1. BiTcO5 (space group P-1): rev-vdW-DF2 density 5.58 g/cm³
2. Na5InO4 (space group Pmmn): DFT (r2SCAN) density 3.21 g/cm³, cohesive energy 3.48 eV/atom
3. Rb4GeO4 (space group C2/c, #15): hybrid DFT (HSE06) calculated least direct gap 4.13 eV, calculated band gap with spin-orbit coupling 4.06 eV, density 4.13 g/cm³, energy above competing phases -58 meV/atom
4. Ta6NbPdSe (space group P4/nmm): r2SCAN+rVV10 volume 18 Å³ per atom
5. Mg3V2O8 (space group Cmce, #64): DFT (r2SCAN) hole self-trapping energy 0.60 eV, depth of the self-trapped hole's level 1.69 eV
6. Sr3ZrGe2O9 (space group P-3m1, #164), (10-10) slab: DFT (r2SCAN) surface energy 0.9 J/m²
7. La2Zn2O2Te2Se (space group I-4m2, #119), As replacing Se: the study of a defect (r2SCAN, against HSE06's band edges) defect's formation energy in mid-gap, under the growth that favours it -0.31 eV
8. PbVO4 (space group I4_1/a, #88): r2SCAN+U density 7.13 g/cm³, energy above competing phases 75 meV/atom, states at Fermi level 0.19 per eV per atom